GGA-PBEsol run on BaMoRuAs2 [I-4m2] finished: in-plane ρλ product = 11.91 10⁻¹⁶ Ω m², ρλ along the c-axis = 66.57 10⁻¹⁶ Ω m², ν_VRH = 0.376, longitudinal wave velocity of the polycrystalline aggregate = 3.896 km/s, S-wave velocity of the polycrystalline material = 1.740 km/s, θ_D from the mean sound velocity = 210.9 K
r²SCAN+rVV10 run on AlRh2Nb [P4/mmm] finished: in-plane ρλ product = 8.256 10⁻¹⁶ Ω m², ρλ along the c-axis = 8.589 10⁻¹⁶ Ω m²
r²SCAN run on Si2CGe [P-4m2], external pressure of 10 GPa finished: in-plane ρλ product = 30.99 10⁻¹⁶ Ω m², ρλ along the c-axis = 58.02 10⁻¹⁶ Ω m²
GGA-PBEsol run on Ga2Pd2ScLa [P-3m1] finished: in-plane ρλ product = 16.52 10⁻¹⁶ Ω m², ρλ along the c-axis = 13.77 10⁻¹⁶ Ω m², ν_VRH = 0.400
GGA-PBEsol run on BaZnCu [P-6m2] finished: in-plane ρλ product = 12.15 10⁻¹⁶ Ω m², ρλ along the c-axis = 16.45 10⁻¹⁶ Ω m²
r²SCAN run on AlPtRh2 [P4/mmm] finished: in-plane ρλ product = 7.859 10⁻¹⁶ Ω m², ρλ along the c-axis = 7.280 10⁻¹⁶ Ω m²
GGA-PBEsol run on SiP [I4mm], with the lattice vectors of GeP finished: in-plane ρλ product = 8.015 10⁻¹⁶ Ω m², ρλ along the c-axis = 60.04 10⁻¹⁶ Ω m²
r²SCAN run on La2NCl [R-3m] finished: in-plane ρλ product = 29.59 10⁻¹⁶ Ω m²
GGA-PBEsol run on PtRhZr [P6_3/mmc] finished: in-plane ρλ product = 18.68 10⁻¹⁶ Ω m², ρλ along the c-axis = 10.00 10⁻¹⁶ Ω m², ν_VRH = 0.385, longitudinal wave velocity of the polycrystalline aggregate = 4.665 km/s, S-wave velocity of the polycrystalline material = 2.020 km/s, θ_D from the mean sound velocity = 268.5 K
GGA-PBEsol run on Al3AgCo2 [P4/mmm] finished: in-plane ρλ product = 12.82 10⁻¹⁶ Ω m², ρλ along the c-axis = 11.47 10⁻¹⁶ Ω m², ν_VRH = 0.305, longitudinal wave velocity of the polycrystalline aggregate = 6.033 km/s, S-wave velocity of the polycrystalline material = 3.197 km/s, θ_D from the mean sound velocity = 454.7 K
GGA-PBEsol run on hcp Cd, external pressure of 1.5 GPa finished: in-plane ρλ product = 12.44 10⁻¹⁶ Ω m², ρλ along the c-axis = 10.98 10⁻¹⁶ Ω m²
GGA-PBEsol run on EuGe2-type BaSi2, +1.5% biaxial (0001) strain at constant perpendicular cell length finished: in-plane ρλ product = 18.37 10⁻¹⁶ Ω m², ρλ along the c-axis = 26.47 10⁻¹⁶ Ω m², ΔE vs. the undeformed cell = 5.239 meV/atom, half-trace of the in-plane stress tensor (compression negative) = 2.105 GPa
r²SCAN run on HfZrSn [I4mm], on the lattice of HfNbSn finished: in-plane ρλ product = 41.34 10⁻¹⁶ Ω m², ρλ along the c-axis = 19.90 10⁻¹⁶ Ω m²
GGA-PBEsol run on ScCaSe2 [R-3m], with the lattice vectors of CaYSe2 finished: in-plane ρλ product = 15.24 10⁻¹⁶ Ω m², ρλ along the c-axis = 26.55 10⁻¹⁶ Ω m²
GGA-PBEsol run on VYN2 [R-3m], with the lattice vectors of YTaN2 finished: in-plane ρλ product = 12.87 10⁻¹⁶ Ω m², ρλ along the c-axis = 18.39 10⁻¹⁶ Ω m²
GGA-PBEsol run on bcc Ta, -1.2% axial strain in the [111] direction finished: in-plane ρλ product = 4.106 10⁻¹⁶ Ω m², ρλ along the c-axis = 4.151 10⁻¹⁶ Ω m², ΔE vs. the undeformed cell = 1.250 meV/atom, longitudinal stress in uniaxial tension (+) or compression (−) = -2.020 GPa
GGA-PBEsol run on SrBa [P-3m1] finished: in-plane ρλ product = 30.82 10⁻¹⁶ Ω m², ρλ along the c-axis = 28.31 10⁻¹⁶ Ω m²
r²SCAN run on BaMgCu2 [R-3m], on the lattice of BaMgAu2 finished: in-plane ρλ product = 13.21 10⁻¹⁶ Ω m², ρλ along the c-axis = 23.43 10⁻¹⁶ Ω m²
GGA-PBEsol run on NiTaP [P6_3/mmc] finished: in-plane ρλ product = 22.29 10⁻¹⁶ Ω m², ρλ along the c-axis = 29.98 10⁻¹⁶ Ω m², ν_VRH = 0.321, longitudinal wave velocity of the polycrystalline aggregate = 5.719 km/s, S-wave velocity of the polycrystalline material = 2.934 km/s, θ_D from the mean sound velocity = 415.2 K
GGA-PBEsol run on Ga2SrBa2 [P-3m1] finished: in-plane ρλ product = 30.40 10⁻¹⁶ Ω m², ρλ along the c-axis = 25.93 10⁻¹⁶ Ω m², ν_VRH = 0.297, longitudinal wave velocity of the polycrystalline aggregate = 2.586 km/s, S-wave velocity of the polycrystalline material = 1.389 km/s, θ_D from the mean sound velocity = 139.5 K
SOGGA run on InGaAs2 [R-3m] finished: in-plane ρλ product = 7.884 10⁻¹⁶ Ω m², ρλ along the c-axis = 7.980 10⁻¹⁶ Ω m²
r²SCAN run on Hf2MgC [R3m] finished: in-plane ρλ product = 12.25 10⁻¹⁶ Ω m², ρλ along the c-axis = 28.80 10⁻¹⁶ Ω m², ΔE relative to P63/mmc = 9.96 meV/atom
GGA-PBEsol run on SnInCu [P4/nmm] finished: in-plane ρλ product = 9.743 10⁻¹⁶ Ω m², ρλ along the c-axis = 10.83 10⁻¹⁶ Ω m², ν_VRH = 0.336, longitudinal wave velocity of the polycrystalline aggregate = 3.680 km/s, S-wave velocity of the polycrystalline material = 1.829 km/s, θ_D from the mean sound velocity = 221.2 K
GGA-PBEsol run on SnAgCu [R-3m] finished: in-plane ρλ product = 10.32 10⁻¹⁶ Ω m², ρλ along the c-axis = 21.00 10⁻¹⁶ Ω m², ν_VRH = 0.375, longitudinal wave velocity of the polycrystalline aggregate = 3.794 km/s, S-wave velocity of the polycrystalline material = 1.696 km/s, θ_D from the mean sound velocity = 214.3 K